Computed values

According to PET-OMat-S (machine-learned potential), a neutral missing P atom (v_P) (next to 2 Mo, 1 P and 2 W) in monoclinic W2Mo2P5As3 in Cm (36-atom simulation cell, with respect to the elemental phases) has a ΔE_f of 3.0 eV.

At the r2SCAN+rVV10+SOC level, a neutral missing Sb atom (v_Sb) (next to 4 Ga) in orthorhombic InGa3Sb4 in Pmm2 (32-atom simulation cell, with respect to the elemental phases) (remark: doubtful: it includes the strain energy of another functional's geometry) shows a ΔE_f of 3.7 eV.

According to PBEsol, monoclinic YRhBi2 in C2/m has a lowest optical phonon frequency at Γ (imaginary shown as negative) of 37.38 1/cm.

According to r²SCAN, a Zn substitutional on Cu (Zn_Cu) in 3R-CuFeO2 (25% Zn substitution) (remark: doubtful: two programs disagree under PBEsol) has a lattice parameter c of 17.32 Å and a relative change in volume per atom of 0.704 %.

According to PBEsol, hexagonal Cr3Fe3GeAs2 (10-10) in P-62m (film thickness 10.2 Å) has a surface formation energy of 2.1 J/m^2.

At the mBEEF level, orthorhombic Ti2Ga (001) in Cmcm (film thickness 4.5 Å) shows a N(E) within ~0.2 eV of E_F of 1.620 states/eV per atom.

According to PBEsol, a neutral missing O atom (v_O) (next to 1 Bi) in rhombohedral Gd6BiO12 in R-3 (38-atom supercell) has a N(E) within ~0.4 eV of E_F of 0.035 states/eV per atom, a spin polarization near E_F of 70.96 %, a total magnetization of the cell of 84 μB and a highest spin magnetic moment among all atomic sites of 6.854 μB.

At the r²SCAN level, a Si substitutional on N (Si_N) in trigonal In6NP5 in P3m1 (1 of 4 replaced) (remark: doubtful: the moment doesn't fit the electron count, so bands are partly filled on this k-mesh) shows a total magnetization of the cell of 1.202 μB and a highest spin magnetic moment among all atomic sites of 0.290 μB.

At the HSE06 level, orthorhombic Ga4AlPSb4 (100) in Imm2 (film thickness 4.2 Å) shows a conduction band minimum below the vacuum level of 3.9 eV.

At the LDA level, orthorhombic Ag3In in Pmmn shows a N(E) within ~0.2 eV of E_F of 0.312 states/eV per atom.

At the r2SCAN+rVV10 level, Se substituting for Te (site 1 of 5) in Cd4Zn2STe5 in Cm (1 in 15) shows a substitutional energy of -0.5 eV.

At the OFR2 level, neutral Cu on the Zn site (Cu_Zn) (site 3 of 3) in tetragonal MgLa2Cu3Zn4 in P-4m2 (30-atom simulation cell, with respect to the elemental phases) (remark: doubtful: it includes the strain energy of another functional's geometry) shows a ΔE_f of 0.3 eV.

According to r²SCAN, Hf substituting for Ta (3-fold site) in Ta3InB2 in P63/mmc (1 in 18) has a unit cell dimension a of 3.281 Å, a lattice parameter c of 19.44 Å, an average distance from the dopant site to its 3 nearest neighbors of 2.285 Å and a relative change in volume per atom of 0.728 %.

At the r²SCAN level, a neutral Ge interstitial (Ge_i) in rhombohedral Y8Ge3TeSe4 in R-3m (32-atom simulation cell, with respect to the elemental phases) shows a ΔE_f of 3.0 eV.

According to r2SCAN+D3(BJ), triclinic VSnSe4 in P-1 has a density of 5.785 g/cc, an average nearest-neighbor distance of 2.565 Å and an average bond length from V to its 6 closest atoms of 2.544 Å.

At the vdW-DF-cx level, a Ni substitutional on Pd (Ni_Pd) in tetragonal Y2Pd2In in P4/mbm (1 of 12 replaced) shows a N(E) within ~0.4 eV of E_F of 0.610 states/eV per atom.

At the r2SCAN+rVV10 level, a Zn substitutional on Si (Zn_Si) in C40 CrSi2 (1 of 18 replaced) shows a total magnetization of the cell of 1.962 μB and a highest spin magnetic moment among all atomic sites of 0.610 μB.

According to PBEsol, a neutral S vacancy (site 4 of 4) in Sn4S6SeTe in Cm (24-atom cell, from the pure elements) has a ΔE_f of 1.4 eV.

According to r2SCAN+SOC, tetragonal Mg3Au4Zn (110) in P4/mmm (film thickness 6.9 Å) has a N(E) within ~0.2 eV of E_F of 0.298 states/eV per atom.

According to HSE06, the (110) surface of RuIrCu in P4/nmm (7.6 Å film) has a N(E) within ~0.2 eV of E_F of 0.598 states/eV per atom.

At the PBEsol+D3(BJ) level, a neutral missing Te atom (v_Te) (site 4 of 8) in rhombohedral CdZnTe2 in R3m (48-atom supercell) shows a theoretical largest eigenvalue gap in the neighborhood of the Fermi level of 0.816 eV and a theoretical energy of the lowest unoccupied state relative to the highest occupied state of 0.816 eV.

According to SevenNet-0 (machine-learned potential), a neutral missing As atom (v_As) (site 2 of 4) in monoclinic In6NPAs4 in Pm (24-atom simulation cell, with respect to the elemental phases) has a ΔE_f of 1.3 eV.

At the PBEsol level, a Sn substitutional on As (Sn_As) in tetragonal Cu2AsO4 in I41/amd (1 of 4 replaced) shows a substitutional energy of -0.5 eV.

According to HSE03, the (001) surface of FeCo3Ge in Cmcm (7.9 Å film) has a workfunction of 4.6 eV.